Task: estimate the r²SCAN+rVV10 result for a free-standing (101) film of 8 cation layers cut from polar orthorhombic (Pca21) HfO2 (polar axis c, at -1.5% biaxial strain, with 1 × (OH⁻ added on the positive face and H⁺ added on the negative face) per 35 Å² cell) (remark: not checked against measurements; the bare film is only metastable; sensitive to the arrangement of H).
Answer: shift in bulk-based ionization potential from the bare-slab value (averaged over both surfaces) -0.49 eV